Simulation summary

| formula | space group | system | method | electron affinity [eV] |
|---|---|---|---|---|
| monoclinic ordered Hg₀.₅Zn₀.₅Se | Cm | (010) facet, d_slab = 4.1 Å | HSE06 | 3.63 |
| cubic CaF₂ | Fm3̄m | (311) facet, d_slab = 11.5 Å | HSE06 | 1.22 |
| orthorhombic Lu₂ZrO₅ | Cmcm | (110) facet, d_slab = 7.6 Å | rev-vdW-DF2 | 2.26 |
| rhombohedral YBiO₃ | R3̄ | (0001) facet, d_slab = 14.8 Å | MS1 | 3.20 |